Calculated properties

* Mg2Br3I in P3m1: PBE+D3 effective mass of electrons 0.29 m0
* hexagonal InAlO₃ in #194: DFT-PBEsol effective mass of electrons 0.27 m0